Computed values

| Crystal | Case | Theory | Remark | Quadrupole coupling C_Q of ⁶⁷Zn [MHz] |
|---|---|---|---|---|
| amorphous InGaZnO4 of low density (4.75 g/cm³) | Zn atom (bonded to 3 O; to 4 O without the defect; 2.56 Å from the defect) at an O vacancy holding one H (charge +1; as H on metal; the missing O was bonded to 1 Ga and 3 Zn; nearest metals Ga at 1.7 Å, Zn at 2.0 Å, Zn at 2.3 Å, Zn at 2.6 Å and Ga at 3.8 Å) | HSE06 on r2SCAN geometries | such values missed their lab check; a learned potential made the glass | 58.8 |